{"compound": "amorphous InGaZnO4", "system": "Mg on Zn's site, mean over sites", "method": "HSE06", "remark": "this method failed its lab check; a learned potential made the glass; the carrier often lies away from the defect", "ε(1+/0) − Ev [eV]": 0.53, "Ec − ε(1+/0) [eV]": 2.16}
{"compound": "amorphous Hf33.33O66.67", "system": "O vacancy, site-averaged", "method": "r2SCAN", "remark": "the same calculation in HSE06 failed its lab check; a learned potential made the glass", "ε(2+/1+) − Ev [eV]": 3.64, "ε(1+/0) − Ev [eV]": 3.43, "ε(0/1−) − Ev [eV]": 4.11, "ε(1−/2−) − Ev [eV]": 4.05, "ε(2+/0) − Ev [eV]": 3.53, "ε(0/2−) − Ev [eV]": 4.08}
{"compound": "amorphous Si3N4", "system": "Cu on Si's site, mean over sites", "method": "r2SCAN", "remark": "the same calculation in HSE06 failed its lab check in oxides; a learned potential made the glass", "ε(0/1−) − Ev [eV]": 0.43, "ε(1−/2−) − Ev [eV]": 1.23, "ε(2−/3−) − Ev [eV]": 2.36, "ε(0/2−) − Ev [eV]": 0.83}
{"compound": "amorphous Al25Hf12.5O62.5", "system": "Cd substitutional on Hf, site-averaged", "method": "r2SCAN", "remark": "the same calculation in HSE06 failed its lab check; a learned potential made the glass", "ε(0/1−) − Ev [eV]": 1.26, "ε(1−/2−) − Ev [eV]": 0.68, "ε(0/2−) − Ev [eV]": 0.97}
{"compound": "amorphous Ta28.57O71.43", "system": "N interstitial, site-averaged", "method": "HSE06", "remark": "this method failed its lab check; a learned potential made the glass", "ε(0/2−) − Ev [eV]": 3.22, "Ec − ε(0/2−) [eV]": 1.66, "ε(1−/3−) − Ev [eV]": 2.89, "Ec − ε(1−/3−) [eV]": 1.99, "ε(0/3−) − Ev [eV]": 2.96, "Ec − ε(0/3−) [eV]": 1.93}
{"compound": "amorphous La40O60", "system": "vanadium substitutional on La, site-averaged", "method": "r2SCAN", "remark": "the same calculation in HSE06 failed its lab check; a learned potential made the glass", "ε(2+/1+) − Ev [eV]": 2.10, "ε(1+/0) − Ev [eV]": 2.71, "ε(0/1−) − Ev [eV]": 3.27}